First-principles data

Compound & Symmetry & System & Theory & Surface formation energy [J/m^2] \\
\hline
rhombohedral In(OH)$_{3}$ (indium hydroxide) & R$\bar{3}$, no. 148 & (02$\bar{2}$1) surface & r2SCAN+rVV10 & 0.97 \\
monoclinic Ca$_{4}$Y$_{2}$Mn$_{3}$Al$_{9}$(100) slab & C2/m, no. 12 & - & r2SCAN & 1.15 \\
tetragonal VW$_{4}$Si$_{3}$(101) slab & I4/mcm, no. 140 & - & r2SCAN & 2.56 \\
cubic KPb$_{4}$B$_{3}$N$_{6}$(111) slab & Im$\bar{3}$m, no. 229 & - & r2SCAN & 0.05 \\